Computed values

Q: What does r2SCAN give for tetragonal zirconium(IV) oxide (P42/nmc) (tetragonal phase, pulled along [100] with every other stress component zero) (remark: not checked against measurements; approximate; only a few wavevectors were tested)?
A: The true stress at the first instability (by a soft phonon) is 4.73 GPa and the engineering tensile strain at the first instability is 2.1 %.

Task: estimate the r2SCAN result for Ru2Al3 (I4/mmm) (Os2Al3-type structure, in shear on (010) along [100], other stresses relaxed) (remark: not checked against measurements; approximate; only a few wavevectors were tested).
Answer: true stress at the first instability (by a soft phonon) 24.3 GPa and engineering shear strain at the first instability 22.9 %

Q: What does r2SCAN give for cubic vanadium metal (Im-3m) (tensile axis ∥ [111], all other σij = 0) (remark: not checked against measurements; approximate; only a few wavevectors were tested)?
A: The true stress at the first instability (an elastic one) is 28.1 GPa and the engineering tensile strain at the first instability is 27.2 %.